DFT results

PBEsol predicts that FeCoIn (space group I4mm) has a magnetocrystalline anisotropy energy density (positive for an easy axis) of -0.376 MJ/m³, a μ$_{orb}$ of the most magnetic element of 0.068 μB, a Hill-averaged Poisson ratio of 0.321, a polycrystalline P-wave velocity of 4.906 km s⁻¹, a polycrystalline shear wave velocity of 2.518 km s⁻¹ and a Debye temperature Θ$_D$ from the average sound velocity of 350.0 K.
PBEsol gives MnPtGa$_2$ (space group P4/mmm) (remark: not the ground state) a magnetocrystalline anisotropy energy density (positive for an easy axis) of 2.488 MJ/m³, a μ$_{orb}$ of the most magnetic element of 0.024 μB, a Hill-averaged Poisson ratio of 0.357, a polycrystalline P-wave velocity of 4.331 km s⁻¹, a polycrystalline shear wave velocity of 2.041 km s⁻¹ and a Debye temperature Θ$_D$ from the average sound velocity of 285.7 K.
rVV10 gives Fe$_7$Pd (space group Pmmm) a magnetocrystalline anisotropy energy density (positive for an easy axis) of 0.180 MJ/m³, a μ$_{orb}$ of the most magnetic element of 0.063 μB, a Hill-averaged Poisson ratio of 0.323, a polycrystalline P-wave velocity of 5.484 km s⁻¹, a polycrystalline shear wave velocity of 2.806 km s⁻¹ and a Debye temperature Θ$_D$ from the average sound velocity of 403.9 K.
PBEsol gives MnAgGa$_2$ (space group P4/mmm) a magnetocrystalline anisotropy energy density (positive for an easy axis) of 0.731 MJ/m³, a μ$_{orb}$ of the most magnetic element of 0.013 μB and a Hill-averaged Poisson ratio of 0.391.
rVV10 gives Mn$_2$CoGe (space group P4/mmm) a magnetocrystalline anisotropy energy density (positive for an easy axis) of 0.949 MJ/m³, a μ$_{orb}$ of the most magnetic element of 0.022 μB, a Hill-averaged Poisson ratio of 0.280, a polycrystalline P-wave velocity of 6.092 km s⁻¹, a polycrystalline shear wave velocity of 3.366 km s⁻¹ and a Debye temperature Θ$_D$ from the average sound velocity of 484.6 K.
rev-vdW-DF2 predicts that 1T-MnTe2 (space group P-3m1) has a magnetocrystalline anisotropy energy density (positive for an easy axis) of 5.284 MJ/m³, a μ$_{orb}$ of the most magnetic element of 0.074 μB and a Hill-averaged Poisson ratio of 0.288.
PBEsol predicts that FePt$_2$Ag (space group P4/mmm) has a magnetocrystalline anisotropy energy density (positive for an easy axis) of 11.12 MJ/m³, a μ$_{orb}$ of the most magnetic element of 0.054 μB, a Hill-averaged Poisson ratio of 0.341, a polycrystalline P-wave velocity of 4.355 km s⁻¹, a polycrystalline shear wave velocity of 2.140 km s⁻¹ and a Debye temperature Θ$_D$ from the average sound velocity of 293.1 K.
LDA gives Rh$_2$CoPb (space group I4/mmm) a magnetocrystalline anisotropy energy density (positive for an easy axis) of -0.929 MJ/m³, a μ$_{orb}$ of the most magnetic element of 0.145 μB, a Hill-averaged Poisson ratio of 0.363, a polycrystalline P-wave velocity of 4.678 km s⁻¹, a polycrystalline shear wave velocity of 2.170 km s⁻¹ and a Debye temperature Θ$_D$ from the average sound velocity of 298.4 K.
LDA predicts that MnCdNi$_2$ (space group I4/mmm) has a magnetocrystalline anisotropy energy density (positive for an easy axis) of 0.035 MJ/m³, a μ$_{orb}$ of the most magnetic element of 0.020 μB, a Hill-averaged Poisson ratio of 0.333, a polycrystalline P-wave velocity of 5.282 km s⁻¹, a polycrystalline shear wave velocity of 2.643 km s⁻¹ and a Debye temperature Θ$_D$ from the average sound velocity of 381.0 K.
PBEsol predicts that ReFe$_2$Si$_3$ (space group Cmmm) has a magnetocrystalline anisotropy energy density (positive for an easy axis) of -2.653 MJ/m³, a μ$_{orb}$ of the most magnetic element of 0.038 μB, a Hill-averaged Poisson ratio of 0.279, a polycrystalline P-wave velocity of 6.536 km s⁻¹, a polycrystalline shear wave velocity of 3.619 km s⁻¹ and a Debye temperature Θ$_D$ from the average sound velocity of 497.5 K.